{"formula": "garnet-type In2Ca3Si3O12", "xc": "r2SCAN", "E_g (r2SCAN, no SOC) [eV]": 4.57}
{"formula": "C25H32F6NO2PRu", "sg": "P1", "xc": "r2SCAN", "E_g (r2SCAN, no SOC) [eV]": 3.50}
{"formula": "Sn3Ba14As12", "sg": "R3", "xc": "r2SCAN", "E_g (r2SCAN, no SOC) [eV]": 1.23}
{"formula": "ZnK2Si4O10", "sg": "P212121", "xc": "r2SCAN", "E_g (r2SCAN, no SOC) [eV]": 4.97}